Calculated properties

## bare (110) surface of rutile SnO2, C atom (in C5HF6O2; bonded to 3 F and C; one of 2 alike) of reacted hexafluoroacetylacetone (enol) (split into C5HF6O2 (on Sn) and H (on O)), coverage 0.78 per nm²
HSE06 ΔSCF on r2SCAN+rVV10 geometries results
remark: not checked against measurements; other products may be lower
C 1s core-level shift relative to C bonded to 3 F and C in gas-phase Hhfac, averaged over 2 such atoms: -0.83 eV

## amorphous In-Zn mixed oxide with a molar In-to-Zn ratio of 1:3, O atom (bonded to 1 In and 3 Zn; 2.95 Å from the defect) at an O vacancy holding one H (charge +1; as H on metal; the missing O was bonded to 1 In and 3 Zn; nearest metals Zn at 1.8 Å, Zn at 2.0 Å, In at 2.4 Å, Zn at 2.5 Å and Zn at 3.0 Å)
LAK on r2SCAN geometries results
remark: such values missed their lab check; a learned potential made the glass
¹⁷O quadrupolar coupling constant C_Q: -2.27 MHz

## α-cristobalite SiO2(101) with 4.9 single silanols per nm², reaction O-AlH2(NMe3)* + H2O → O-AlH(OH)(NMe3)* + H2 (co-reactant's ligand exchange; following O-H* + AlH3(NMe3) → O-AlH2(NMe3)* + H2; the grafted Al is bonded to one O of the surface), 1.63 nm² cell
r2SCAN+rVV10 results
product bond length r(Al–O) for the newly formed bond: 1.73 Å
product bond length r(H–O) for the newly formed bond: 0.99 Å

## O vacancy capturing one H in amorphous In-Al-O (In:Al = 2:1), mean over sites
DD-PBE0 results
remark: a learned potential made the glass; not checked against measurements; leaves out levels buried in the valence band, so may be too shallow; some of its traps are shallow in r2SCAN, and may ionise in a larger cell
filled KS defect level referenced to the conduction-band minimum, charge -1: -1.86 eV

## Al vacancy near the interface of SiO2 on the polar faces of Al0.25Ga0.75N, 5.9 Å into the Al0.25Ga0.75N from interface 1, the metal face, (0001), of Al0.25Ga0.75N against SiO2, at a site bonded to 4 N
DFT-HSE06 results
remark: one site in one model; the defect moves or rebonds away from this site; not converged with the cell's size; an unsure charge correction; a broken-symmetry spin state; this method missed its lab check
thermodynamic charge-state transition energy (+3/0) from the valence band top of Al0.25Ga0.75N: 0.97 eV
(+3/0) charge transition level below the CBM of Al0.25Ga0.75N: 2.75 eV
defect level (+3/0) above EV of a-SiO2: 1.86 eV
trap depth below the conduction band of amorphous SiO2, +3/0 transition: 5.61 eV

## cerium-doped ZrO2, antipolar orthorhombic phase (Pbca), dopant concentration 6.25% of cation sites, clamped to the polar phase's (001) plane at +2% biaxial strain, in its own lowest orientation, one quasi-random Zr30Ce2O64 cell
DFT (LDA) results
remark: not checked against measurements
shortest lattice parameter of the pseudocubic cell: 4.931 Å
intermediate pseudo-cubic cell parameter: 5.144 Å
longest pseudocubic lattice parameter: 5.334 Å

## bare (001) surface of monoclinic ZrO2, Si atom (in C3H9Si; bonded to 3 C, and to O of the surface) of reacted SiMe3Cl (split into C3H9Si (on O) and Cl (on Zr)), coverage 0.93 per nm²
HSE06 ΔSCF on r2SCAN+rVV10 geometries results
remark: not checked against measurements; the surface is metastable, as it has a lower form; other products may be lower
ΔEB(Si 2p3/2) relative to Si bound to one Cl and 3 C in gaseous (CH3)3SiCl: -0.89 eV

## reaction Ru(CH3C(O)CHC(CH2)O)(acac)2* → Ru(acac)2* + CH3C(O)CHC(CH2)O* on Al/Ru-terminated RuAl(110), acac: acetylacetonate
rev-vdW-DF2 results
remark: this method puts whole depositions too far uphill
energy of reaction with all species adsorbed separately: -0.77 eV

## gas-phase protolysis TiH(CH3)Cp2 + H2 → TiH2Cp2 + CH4
PBE0-D3(BJ)//ωB97X-D3(BJ) results
remark: the same calculation in ωB97M-V missed its lab check on transition metals' reaction enthalpies
298 K reaction enthalpy: -46.3 kJ/mol

## 6-coordinate surface site on α-AlF3(01-12), reaction Al(Me2amd)3* → Al vacancy + Al(Me2amd)3(g) (Me2amd = N,N'-dimethylacetamidinate) at a top Al atom (originally bonded to 6 F), 1.92 nm² cell
HSE06-D3(BJ)//r2SCAN+rVV10 results
remark: not checked against measurements; a state may be metastable
energy required for desorption of the etch product: 4.05 eV

## O vacancy with added 2 H near the interface of SiO2 on the polar faces of 4H-SiC (model 3), 0.8 Å into the amorphous SiO2 from interface 1, the Si face, (0001), of 4H-SiC against SiO2
HISS results
remark: one site in one model; the same calculation in HSE06 missed its lab check
thermodynamic charge-state transition energy (+2/0) measured from the valence band top of 4H-SiC: 1.13 eV

## gas-phase abstraction pathway from B(CH3)3 + O to B(CH2)(CH3)2 + OH
PW6B95-D3(BJ)//ωB97X-D3(BJ) results
298 K reaction enthalpy: -27.4 kJ/mol

## Ru(0001)-p(2×2)-O (θ = 1/4, hcp sites), Pt atom (bonded to 4 C, and to 3 Ru of the surface) of intact adsorbed Pt(MeCp)Me3, coverage 0.99 per nm²
RPBE ΔSCF on r2SCAN+rVV10 geometries results
remark: its lab check passed, but had no case like this; partly dissociated, with a bond stretched by over 18%; its calibration, in a metal, may not carry over; less sure for a transition metal in a compound
Pt 4f7/2 binding energy (referenced to the Fermi level, calibrated to one measured line): 72.15 eV

## gas-phase dissociative electron attachment e⁻ + ScEt2(NH2) → ScEt(NH2) + C2H5⁻
CCSD(T)//ωB97X-D3(BJ) results
remark: not checked against measurements
thermodynamic threshold energy at 0 K: 3.21 eV

## amorphous In-Ga-Zn-O (In:Ga:Zn = 3:1:1), O atom (bonded to 2 In, 1 Ga and 1 Zn at 1.86 to 2.48 Å), defect-free, quenched sample 6
HSE06 on r2SCAN geometries results
remark: such values missed their lab check; a learned potential made the glass
¹⁷O quadrupolar coupling constant C_Q: -3.31 MHz

## reaction Mo(CH2CHCH2)Cp(CO)2* → MoCp(CO)2* + CH2CHCH2* on Mo(321) precovered with 1.8 CH2CHCH2 per nm², 1.67 nm² cell
r2SCAN+rVV10//rev-vdW-DF2 results
remark: the same calculation in rev-vdW-DF2 missed its lab check on clean surfaces' barriers; the layer rearranges into a higher form than its reference, and a lower one may exist; an adsorbate's ring lies on the surface, and has nearly left its metal; the barrier may be far too high, as the path may not begin at the reactant's lowest pose; the search may have missed a lower arrangement of the layer; the saddle is mainly another motion than the bond's breaking
barrier height from the adsorbed reactant to the transition state: 1.08 eV

## additional indium atom in the amorphous La2Si2O7 matrix, charge +1, Fermi level at mid-gap, mean over cells' lowest sites
DD-PBE0 on r2SCAN geometries results
remark: not checked against measurements; a learned potential made the glass
solution energy (atomic In reference): -1.69 eV

## amorphous In-Zn mixed oxide with a molar In-to-Zn ratio of 5:1, O atom (bonded to 3 In and 1 Zn; 3.16 Å from the defect) at interstitial H (charge +1; as a hydroxyl; nearest metals In at 2.5 Å, In at 2.6 Å, In at 2.7 Å, In at 2.8 Å and In at 3.2 Å)
HSE06 on r2SCAN geometries results
remark: such values missed their lab check; a learned potential made the glass
¹⁷O quadrupolar coupling constant C_Q: -2.33 MHz

## beta-Si3N4 (P63/m), Hf on Si's site next to Si on N's site, charge -2, spin 1/2, on the N site with 3 Si at a mean 1.74 Å, about C1 symmetry
DFT-HSE06 results
total spin population on the Hf atoms: 0.17 electrons
total spin population on the N atoms: 0.27 electrons
total spin population on the Si atoms: 0.56 electrons

## Zr (P6_3/mmc), substitutional Mo solute on the Zr site at the (0001) deformation fault (I2)
DFT-r2SCAN results
remark: this method missed its lab check; a lower structure may be missing
change in fault energy per 1% of sites, estimated for a dilute random solid solution: -11.1 mJ/m²

## alpha-Al2O3 (R-3c), Ca on Al's site, charge +1, spin 1, about C1 symmetry, nucleus: Ca with 6 O at 2.08 to 2.29 Å, part of the defect, 4.08 Å from the atom with the most spin
DFT-HSE06 results
remark: the isotropic part lacks core polarization
smallest-magnitude principal value of the ⁴³Ca hyperfine tensor: -8.19 MHz
intermediate-magnitude principal value of the ⁴³Ca hyperfine tensor: -11.8 MHz
largest principal ⁴³Ca hyperfine interaction constant by absolute value: -15.0 MHz

## a single Ag adatom on bare MgO(100)
DFT-PBEsol results
remark: the same calculation in r2SCAN+rVV10 missed its lab check on barriers
minimum activation energy for surface diffusion by hopping: 0.149 eV

## V-doped rutile TiO2 (4 V on Ti sites and 1 Ti vacancy per 16 formula units), lowest arrangement found, stress-free, space group C2
HSE06 on r2SCAN+rVV10 geometries results
remark: not checked against measurements
calculated band gap: 2.8 eV

## solid Hf(C15H28N3)(NMe2)3 (C15H28N3 has SMILES CN(C)C(=NC1CCCCC1)[N-]C1CCCCC1), molecular crystal, space group P21/c, 4 formula units per primitive cell, hypothetical packing copied from the Ti analogue
r2SCAN-D4//rev-vdW-DF2 results
remark: the same calculation in rev-vdW-DF2 missed its lab check on differences between like compounds
energy of sublimation in the static-lattice approximation: 127.3 kJ/mol
estimated sublimation enthalpy ΔH_sub at 298 K (static ΔE_sub − 2RT): 122.4 kJ/mol
D4 dispersion contribution to the static sublimation energy: 90.3 kJ/mol